tetragonal barium nickel phosphide (BaNi2P2) (I4/mmm), external pressure of 4.5 GPa by AM05 (remark: without LO-TO splitting) → highest zone-center phonon 368 cm-1
orthorhombic SnGeSTe (Pmn2_1) by LDA → shear modulus (Hill average) 17.76 GPa, Young's modulus (Hill average) 45.07 GPa, highest zone-centre vibration of the computed cell 254.0 cm⁻¹, Poisson's ratio (Hill average) 0.269
Rh2PdZn3 (P4/mmm) by HSE → volume 13.6 Å³/atom
tetragonal Ir-Zn-Ga compound Ir3ZnGa2 (P4/mmm) by HSE → formation energy -0.55 eV/atom
trigonal Mg-Y-Lu-In compound Mg2Y2LuIn (P-3m1), (0001)-plane biaxial strain: +1.5%, cell clamped out of plane by r²SCAN (remark: without LO-TO splitting) → highest zone-center phonon 241 cm-1
CaLaRu2Sn2 (P4mm) by r2SCAN-L → density of states within about 0.4 eV of the Fermi level 0.575 states/eV per atom
hexagonal close-packed argon, external pressure of 4 GPa by HSE06+D3 → lattice constant a 3.378 Å, lattice constant c 5.515 Å, density 2.435 g/cm³, mean distance to the nearest neighbour 3.377 Å, shortest distance from Ar to its first shell of neighbours 3.377 Å, longest distance from Ar to its first shell of neighbours 3.378 Å [measured: Ar (fcc, Fm-3m) at ambient pressure: density 1.623 g/cm³ (at low temperature); Ar (β, hP2, P63/mmc) at ambient pressure: a = 3.76, c = 6.141 Å (below 83.8 K)]
tetragonal KLi2PS4 (I-42m) by HSE → elastic constant C33 36.25 GPa, elastic constant C44 18.11 GPa, Poisson's ratio (Hill average) 0.258, longitudinal speed of sound in a polycrystal 5.109 km/s, transverse speed of sound in a polycrystal 2.916 km/s, elastic Debye temperature 346.6 K